Calculations on tetragonal CuHfPdPt (space group I-4m2) (+2.4% biaxial strain in the (001) plane) with DFT (r2SCAN) yield a DOS within ~0.2 eV of EF of 0.371 states/eV per atom, a ⟨vF⟩ of 5.610 10⁵ m/s and an average of the two in-plane principal stresses (tension taken as positive) of 4.740 GPa. Calculations on tetragonal GaIr₂Ta (space group I4/mmm) with DFT (LDA) yield a DOS within ~0.2 eV of EF of 0.279 states/eV per atom and a ⟨vF⟩ of 4.190 10⁵ m/s. Calculations on hexagonal AlPtSr (space group P-62m) with DFT (LDA) yield a DOS within ~0.2 eV of EF of 0.496 states/eV per atom. With HSE12s, we obtain for trigonal IrMoO₆Ru (space group P3m1) a DOS within ~0.2 eV of EF of 0.168 states/eV per atom, a degree of spin polarisation around EF of 27.22 % and a max. atomic spin moment ms of 1.405 μ_B. Calculations on tetragonal Cu₂S₄V (space group P-42m) (+0.8% biaxial strain in the (001) plane) with optB88-vdW yield a DOS within ~0.2 eV of EF of 0.802 states/eV per atom, an energy relative to the unstrained structure of 0.867 meV atom⁻¹ and an average of the two in-plane principal stresses (tension taken as positive) of 0.737 GPa. With DFT (r2SCAN), we obtain for rhombohedral Cl₆MgV (space group R-3) (remark: doubtful: the run may have ended in a false, metastable or unconverged electronic or spin state) a DOS within ~0.2 eV of EF of 0.547 states/eV per atom. Calculations on monoclinic HgIn₄SeTe₂ (space group P2/m) with optPBE-vdW yield a DOS within ~0.2 eV of EF of 0.411 states/eV per atom. Calculations on monoclinic NiSiV (space group C2/m) (on the lattice of TaNiSi) with r2SCAN+rVV10 yield a DOS within ~0.2 eV of EF of 0.781 states/eV per atom. With WC, we obtain for Hf2Nb2CN3 (space group P4mm) a DOS within ~0.2 eV of EF of 0.342 states/eV per atom. Calculations on monoclinic C₄Nb₂TaW (space group Cm) with BLYP yield a DOS within ~0.2 eV of EF of 0.691 states/eV per atom. With DFT (r2SCAN), we obtain for trigonal STi₂ (space group P-3m1) (on the lattice of Hf2S) a DOS within ~0.2 eV of EF of 0.568 states/eV per atom and a ⟨vF⟩ of 2.200 10⁵ m/s. Calculations on La2InCuSi2 (space group P-6m2) with DFT (LDA) yield a DOS within ~0.2 eV of EF of 0.694 states/eV per atom. With DFT (r2SCAN), we obtain for tetragonal HfIr (space group P4/mmm) (on the lattice of NbIr) a DOS within ~0.2 eV of EF of 0.686 states/eV per atom and a ⟨vF⟩ of 6.961 10⁵ m/s. Calculations on rhombohedral Si₃Sn₂ (space group R3m) (on the lattice of Ge2Si3) with SOGGA11 yield a DOS within ~0.2 eV of EF of 0.132 states/eV per atom. With DFT (LDA), we obtain for C11b AlCr₂ a DOS within ~0.2 eV of EF of 0.830 states/eV per atom and a ⟨vF⟩ of 2.794 10⁵ m/s. With hybrid DFT (HSE06), we obtain for WMoSiGe3 (space group Amm2) a DOS within ~0.2 eV of EF of 0.066 states/eV per atom. With PBEsol+SOC, we obtain for tetragonal Fe₅W₃ (space group P4/mmm) (at 1.5 GPa) a DOS within ~0.2 eV of EF of 0.796 states/eV per atom, a max. atomic spin moment ms of 2.063 μ_B and a maximum absolute m_orb over all atomic sites of 0.100 μ_B. Calculations on trigonal In₃Pd₂ (space group P-3m1) (+2.4% uniaxial strain along [0001]) with r2SCAN+SOC yield a DOS within ~0.2 eV of EF of 0.272 states/eV per atom and an applied uniaxial stress (σ > 0 for tension) of 3.133 GPa. With r2SCAN+SOC, we obtain for tetragonal CuGa₂Rh₄Y (space group P4/mmm) a DOS within ~0.2 eV of EF of 0.442 states/eV per atom. Calculations on rhombohedral AuNi₄ (space group R-3m) (at 2 GPa) with HSEsol (remark: doubtful: the cell isn't fully relaxed) yield a DOS within ~0.2 eV of EF of 0.444 states/eV per atom, a degree of spin polarisation around EF of -54.06 % and a max. atomic spin moment ms of 1.008 μ_B. Calculations on Er2BiTe (space group R-3m) (at 1.5 GPa) with MS-PBEl yield a DOS within ~0.2 eV of EF of 3.050 states/eV per atom, a ⟨vF⟩ of 0.586 10⁵ m/s, a degree of spin polarisation around EF of -94.91 % and a max. atomic spin moment ms of 2.561 μ_B. With r2SCAN+D3(BJ)-ATM, we obtain for tetragonal GaOSc₂Zr (space group P4/mmm) a DOS within ~0.2 eV of EF of 0.672 states/eV per atom. Calculations on hexagonal Cu₂ILa₂ (space group P-6m2) (on the lattice of La2Ni2I) with SCAN yield a DOS within ~0.2 eV of EF of 0.577 states/eV per atom. Calculations on tetragonal CuRuZn (space group P4/nmm) with LAK yield a DOS within ~0.2 eV of EF of 0.472 states/eV per atom. With DFT-PBEsol, we obtain for tetragonal GeSc₂ (space group P4/nmm) (on the lattice of Ti2Ge) a DOS within ~0.2 eV of EF of 0.681 states/eV per atom, a polarization-averaged intraband plasma energy of 2.809 eV, a free-carrier plasma energy in the ab plane of 2.959 eV, an ωp ∥ c of 2.479 eV, a ρ0λ averaged over transport directions of 18.35 10⁻¹⁶ Ω m² and an in-plane ρλ product of 16.70 10⁻¹⁶ Ω m². With r2SCAN+SOC, we obtain for tetragonal AgAsCu₂Te₄ (space group I-42m) a DOS within ~0.2 eV of EF of 0.208 states/eV per atom. With DFT-PBEsol, we obtain for tetragonal MoNb₂RhRu₄ (space group P4/mmm) a DOS within ~0.2 eV of EF of 1.059 states/eV per atom, an arithmetic mean of the Voigt and Reuss shear moduli of 120.0 GPa, a polycrystalline Young's modulus (Hill) of 315.2 GPa, an elastic stiffness coefficient c11 of 384.6 GPa, an elastic stiffness coefficient c12 of 228.0 GPa and an elastic stiffness coefficient c13 of 229.0 GPa. With SOGGA, we obtain for tetragonal Au₂MgSc (space group P4/mmm) a DOS within ~0.2 eV of EF of 0.469 states/eV per atom, a ⟨vF⟩ of 7.277 10⁵ m/s, an arithmetic mean of the Voigt and Reuss shear moduli of 37.09 GPa, a polycrystalline Young's modulus (Hill) of 99.07 GPa, a polarization-averaged intraband plasma energy of 6.442 eV and a free-carrier plasma energy in the ab plane of 6.225 eV. Calculations on tetragonal As₂BaNbRh (space group I-4m2) with DFT (r2SCAN) yield a DOS within ~0.2 eV of EF of 0.735 states/eV per atom, a polarization-averaged intraband plasma energy of 1.904 eV, a free-carrier plasma energy in the ab plane of 2.133 eV, an ωp ∥ c of 1.331 eV, a ρ0λ averaged over transport directions of 34.36 10⁻¹⁶ Ω m² and an in-plane ρλ product of 28.63 10⁻¹⁶ Ω m². Calculations on tetragonal Ir₂Mg₂P (space group P4/mbm) with DFT (r2SCAN) yield a DOS within ~0.2 eV of EF of 0.513 states/eV per atom. With LDA (VWN), we obtain for tetragonal AgAl₄LaMg (space group P4/mmm) a DOS within ~0.2 eV of EF of 0.392 states/eV per atom. Calculations on LuTiSi (space group P4/nmm) with DFT (LDA) yield a DOS within ~0.2 eV of EF of 0.915 states/eV per atom.